ZnAl2Br8 [C2/m] was studied in r2SCAN with spin–orbit coupling, where its valence-band spin splitting equals 0.00 meV, its spin-splitting parameter α of the valence band equals 0.00 eV Å, its spin splitting of the conduction band equals 0.00 meV and its coefficient α of the linear-in-k spin splitting in the conduction band equals 0.00 eV Å.
Ba3GeO5 [P4/ncc] was studied in r2SCAN with spin–orbit coupling, where its valence-band spin splitting equals 0.00 meV, its spin-splitting parameter α of the valence band equals 0.00 eV Å, its spin splitting of the conduction band equals 0.00 meV and its coefficient α of the linear-in-k spin splitting in the conduction band equals 0.00 eV Å.
Within r2SCAN with spin–orbit coupling, Cs5AgI4 [I4/mmm] is found to have a valence-band spin splitting of 0.00 meV, a spin-splitting parameter α of the valence band of 0.00 eV Å, a spin splitting of the conduction band of 0.00 meV and a coefficient α of the linear-in-k spin splitting in the conduction band of 0.00 eV Å.
CuGaZrS3 [Cmcm] was studied in r2SCAN with spin–orbit coupling, where its valence-band spin splitting equals 0.00 meV, its spin-splitting parameter α of the valence band equals 0.00 eV Å, its spin splitting of the conduction band equals 0.00 meV and its coefficient α of the linear-in-k spin splitting in the conduction band equals 0.00 eV Å.
HfMo2O8 [P-31c] was studied in r2SCAN with spin–orbit coupling, where its valence-band spin splitting equals 0.00 meV, its spin-splitting parameter α of the valence band equals 0.00 eV Å, its spin splitting of the conduction band equals 0.00 meV and its coefficient α of the linear-in-k spin splitting in the conduction band equals 0.00 eV Å.
Cs2PbGeBr6 [Fm-3m] was studied in r2SCAN with spin–orbit coupling, where its valence-band spin splitting equals 0.00 meV, its spin-splitting parameter α of the valence band equals 0.00 eV Å, its CB split-off energy equals 1.01 eV, its spin splitting of the conduction band equals 0.00 meV and its coefficient α of the linear-in-k spin splitting in the conduction band equals 0.00 eV Å.
Li2CaCdSb2 [Pmc2_1] was studied in r2SCAN with spin–orbit coupling, where its valence-band spin splitting equals 47 meV, its spin-splitting parameter α of the valence band equals 0.99 eV Å and its spin splitting of the conduction band equals 38 meV.
Tl2CaF8 [C2/m] was studied in r2SCAN with spin–orbit coupling, where its valence-band spin splitting equals 0.00 meV, its spin-splitting parameter α of the valence band equals 0.00 eV Å, its spin splitting of the conduction band equals 0.00 meV and its coefficient α of the linear-in-k spin splitting in the conduction band equals 0.00 eV Å.
AlSbTe3 [P2_1/m] was studied in r2SCAN with spin–orbit coupling, where its valence-band spin splitting equals 0.00 meV, its spin-splitting parameter α of the valence band equals 0.00 eV Å, its spin splitting of the conduction band equals 0.00 meV and its coefficient α of the linear-in-k spin splitting in the conduction band equals 0.00 eV Å.
Within r2SCAN with spin–orbit coupling, CrZr6I12 [R-3] is found to have a valence-band spin splitting of 0.00 meV, a spin-splitting parameter α of the valence band of 0.00 eV Å, a spin splitting of the conduction band of 0.00 meV and a coefficient α of the linear-in-k spin splitting in the conduction band of 0.00 eV Å.
Within r2SCAN with spin–orbit coupling, CsBSe2 [C2/c] is found to have a valence-band spin splitting of 0.00 meV, a spin-splitting parameter α of the valence band of 0.00 eV Å, a spin splitting of the conduction band of 0.00 meV and a coefficient α of the linear-in-k spin splitting in the conduction band of 0.00 eV Å.
C13H8AgF3N2O3S2 [P-1] was studied in r2SCAN with spin–orbit coupling, where its valence-band spin splitting equals 0.00 meV, its spin-splitting parameter α of the valence band equals 0.00 eV Å, its spin splitting of the conduction band equals 0.00 meV and its coefficient α of the linear-in-k spin splitting in the conduction band equals 0.00 eV Å.
Within r2SCAN with spin–orbit coupling, KBe2ScCl8 [R-3] is found to have a valence-band spin splitting of 0.00 meV, a spin-splitting parameter α of the valence band of 0.00 eV Å, a spin splitting of the conduction band of 0.00 meV and a coefficient α of the linear-in-k spin splitting in the conduction band of 0.00 eV Å.
Li3Zr4F19 [P-1] was studied in r2SCAN with spin–orbit coupling, where its valence-band spin splitting equals 0.00 meV, its spin-splitting parameter α of the valence band equals 0.00 eV Å, its spin splitting of the conduction band equals 0.00 meV and its coefficient α of the linear-in-k spin splitting in the conduction band equals 0.00 eV Å.
ternary skutterudite Co2Ge3Te3 was studied in r2SCAN with spin–orbit coupling, where its valence-band spin splitting equals 0.00 meV, its spin-splitting parameter α of the valence band equals 0.00 eV Å, its spin splitting of the conduction band equals 0.00 meV and its coefficient α of the linear-in-k spin splitting in the conduction band equals 0.00 eV Å.
Within r2SCAN with spin–orbit coupling, Ba2V2Te2O11 [P2_1/m] is found to have a valence-band spin splitting of 0.00 meV, a spin-splitting parameter α of the valence band of 0.00 eV Å, a spin splitting of the conduction band of 0.00 meV and a coefficient α of the linear-in-k spin splitting in the conduction band of 0.00 eV Å.
LiZnAlF6 [P-31c] was studied in r2SCAN with spin–orbit coupling, where its valence-band spin splitting equals 0.00 meV, its spin-splitting parameter α of the valence band equals 0.00 eV Å, its spin splitting of the conduction band equals 0.00 meV and its coefficient α of the linear-in-k spin splitting in the conduction band equals 0.00 eV Å.
Within r2SCAN with spin–orbit coupling, C9H13NO3 [P2_1] is found to have a valence-band spin splitting of 0.00 meV and a spin splitting of the conduction band of 0.00 meV.
Within r2SCAN with spin–orbit coupling, K2LiNbO4 [P2_1/c] is found to have a valence-band spin splitting of 0.00 meV, a spin-splitting parameter α of the valence band of 0.00 eV Å, a spin splitting of the conduction band of 0.00 meV and a coefficient α of the linear-in-k spin splitting in the conduction band of 0.00 eV Å.
Within r2SCAN with spin–orbit coupling, RbLiCaBr4 [P21/m] is found to have a valence-band spin splitting of 0.00 meV, a spin-splitting parameter α of the valence band of 0.00 eV Å, a spin splitting of the conduction band of 0.00 meV and a coefficient α of the linear-in-k spin splitting in the conduction band of 0.00 eV Å.
Within r2SCAN with spin–orbit coupling, Na3Cd2AuO6 [C2/m] is found to have a valence-band spin splitting of 0.00 meV, a spin-splitting parameter α of the valence band of 0.00 eV Å, a spin splitting of the conduction band of 0.00 meV and a coefficient α of the linear-in-k spin splitting in the conduction band of 0.00 eV Å.
Within r2SCAN with spin–orbit coupling, LiGeNbO5 [Pnma] is found to have a valence-band spin splitting of 0.00 meV, a spin-splitting parameter α of the valence band of 0.00 eV Å, a spin splitting of the conduction band of 0.00 meV and a coefficient α of the linear-in-k spin splitting in the conduction band of 0.00 eV Å.
Within r2SCAN with spin–orbit coupling, C10H9F2N3O [P-1] is found to have a valence-band spin splitting of 0.00 meV, a spin-splitting parameter α of the valence band of 0.00 eV Å, a spin splitting of the conduction band of 0.00 meV and a coefficient α of the linear-in-k spin splitting in the conduction band of 0.00 eV Å.
Within r2SCAN with spin–orbit coupling, BaCaBiH [P4/nmm] is found to have a valence-band spin splitting of 0.00 meV, a spin-splitting parameter α of the valence band of 0.00 eV Å, a spin splitting of the conduction band of 0.00 meV and a coefficient α of the linear-in-k spin splitting in the conduction band of 0.00 eV Å.